DFT results

WMo3Fe8 [R3m] by DFT (r2SCAN) → ω<sub>p</sub> 3.75 eV, rms band velocity at the Fermi level 2.58 ×10⁵ m/s, product of resistivity and mean free path 9.90 ×10⁻¹⁶ Ω m², min. plasma freq. 3.59 eV, largest intraband plasma frequency 3.83 eV, ρλ along the most favorable axis 9.53 ×10⁻¹⁶ Ω m²
ScCo<sub>2</sub>ZnGe<sub>2</sub> [P-3m1] by DFT (r2SCAN) → mean net atomic charge of Sc from Bader analysis 1.58 e, mean net atomic charge of Co from Bader analysis -0.31 e, mean net atomic charge of Zn from Bader analysis 0.31 e, mean net atomic charge of Ge from Bader analysis -0.64 e
ZnVSi<sub>2</sub>O<sub>6</sub> [C2/c] by r2SCAN+U → formation energy per atom -2.65 eV/atom
La<sub>2</sub>Mg<sub>4</sub>CoRh [Amm2] by DFT (r2SCAN) → modulus of elasticity in shear 21.7 GPa, Young's modulus E 56.9 GPa, transverse contraction ratio 0.31, crystal density 4.82 g/cc, bulk modulus of elasticity 50.6 GPa, universal anisotropy index (5G_V/G<sub>R</sub> + K<sub>V</sub>/K<sub>R</sub> − 6) 3.5
Y<sub>4</sub>S<sub>3</sub> [R-3m] by r2SCAN+rVV10 → per-atom electron population of the occupied Y(4d) states 2.2, per-atom electron population of the occupied S(3p) states 4.6, occupied S 3p band center relative to the Fermi level -5.49 eV
SrAg<sub>2</sub>Ga<sub>2</sub> [I4/mmm] by DFT (r2SCAN) → modulus of elasticity in shear 20.2 GPa, Young's modulus E 54.6 GPa, transverse contraction ratio 0.35, crystal density 6.72 g/cc, bulk modulus of elasticity 62.0 GPa, universal anisotropy index (5G_V/G<sub>R</sub> + K<sub>V</sub>/K<sub>R</sub> − 6) 1.5
K3Bi3SnS8 [R-3m], 119Sn Mössbauer spectrum by r2SCAN+rVV10 → isomeric shift of Sn referred to CaSnO<sub>3</sub> or SnO<sub>2</sub> 1.07 mm/s, Sn quadrupole splitting -0.09 mm/s, V<sub>zz</sub> at the Sn nucleus 1.08 ×10²¹ V/m², EFG asymmetry parameter η at the Sn site 0.00
KAg2RhF6 [R-3] by DFT (r2SCAN) → nearest-neighbour bond length d(Rh–F) 1.99 Å, nearest-neighbour bond length d(Ag–F) 2.34 Å, nearest-neighbour bond length d(K–F) 2.58 Å